- hexagonal GaN, complex formed by Sn substituting for Ga and a vacancy on the Ga sublattice, charge 0, spin 1, about Cs symmetry, nucleus: Ga with 4 N at 1.93 to 1.95 Å, 1.93 Å from the atom with the most spin, mean of 2 alike: r2SCAN on HSE06 geometries quadrupole coupling eQVzz/h of ⁶⁹Ga 10.8 MHz, net spin on the atom (in its Voronoi cell) -0.006 electrons